Calculated properties

Calculations on intermetallic Co3AuIn5Sn3 (space group #8) with r2SCAN meta-GGA yield an average nearest-neighbor distance at the 8-coordinate Co site of 2.672 Å.